Calculated properties

With r2SCAN meta-GGA, we obtain for a (0001)-oriented surface of LiSbTeO₆ in #163 a surface energy σ of 0.21 J/m2.
Calculations on SnO2 in I-42d with HSE06 hybrid DFT yield a computed minimum direct energy gap of 4.01 eV. Measurements on SnO2 (P42/mnm) find a band gap of 3.6 eV (n-type).
Calculations on YSc₃O₆ in #11 with an independent-particle absorption spectrum (r2SCAN, shifted to HSE06's gap) yield an Abbe value of 38.9, a static birefringence Δn (IPA) of 0.067, a spread in the absorption edge across light polarizations of 0.41 eV, a long-wavelength refractive index (IPA) of 2.04, an ion-clamped dielectric constant within the independent-particle approximation (IPA) of 4.17 and a maximum theoretical power conversion efficiency (PCE) of a solar absorber layer 50 nm thick of 0.0 %.
Calculations on BaAg₄Te₃ in #63 with r2SCAN+rVV10 yield a density of 6.93 g/cc, an E_hull (compound itself excluded from the hull) of 92 meV/atom and an E_coh per atom of 3.31 eV atom⁻¹.
With r2SCAN meta-GGA, we obtain for La₄Zn₃Bi₈ in #121 a bulk modulus B0 of 52 GPa.
With r2SCAN+rVV10, we obtain for GeSiS₃ in #12 a modulus of elasticity in shear of 18 GPa and a modulus of elasticity of 45 GPa.
Calculations on a (0001)-oriented surface of InGeSe₃ in #162 with r2SCAN+rVV10 yield a surface energy σ of 0.14 J/m2.
With r2SCAN+rVV10, we obtain for Sr₃Ag₂ in #148 a modulus of elasticity in shear of 11 GPa and a modulus of elasticity of 28 GPa.
Calculations on Sc₂Mg₂Co in #139 with r2SCAN+rVV10, with independent particles yield a thin-film extinction coefficient (k) at λ = 248 nm of 2.24 and a thin-film refractive index (n) at λ = 248 nm of 1.05.
Calculations on NiRu₃Al₄ in #229 with r2SCAN, harmonic yield a r2SCAN frequency of the lowest optical mode at Γ (negative values denote imaginary frequencies) of 120 1/cm, a highest Γ-point phonon frequency without LO-TO splitting (r2SCAN) of 381 1/cm, a lowest wavenumber of the cell-doubling phonons calculated with r2SCAN (negative if imaginary) of 106 1/cm, a r²SCAN minimum phonon frequency (negative if imaginary, otherwise set to 0) of 0 1/cm, a maximum phonon wavenumber at the r2SCAN level of 382 1/cm and an average phonon frequency (r2SCAN) of 248 1/cm.
Calculations on a (1 3 0)-oriented surface of BYF in #12 with r2SCAN meta-GGA yield a surface energy σ of 0.64 J/m2.
With HSE06 hybrid DFT, we obtain for CaZrSi2O7 in C2 a computed minimum direct energy gap of 6.64 eV.
With r2SCAN meta-GGA, we obtain for hafnium zirconate in #4 a net magnetic moment μ of 0.00 Bohr magnetons per atom.
With HSE06 hybrid DFT, we obtain for Zn₂Si₂AsP₃ in #5 a computed minimum direct energy gap of 1.88 eV.
With r2SCAN meta-GGA, we obtain for TaV₂W₂Si₁₀ in #139 a formation energy of -0.36 eV atom⁻¹.
Calculations on KTbO₂ in #166 with r2SCANh, of the electrons alone, at long wavelengths yield a Δn of 0.139 and an index of refraction of 1.810.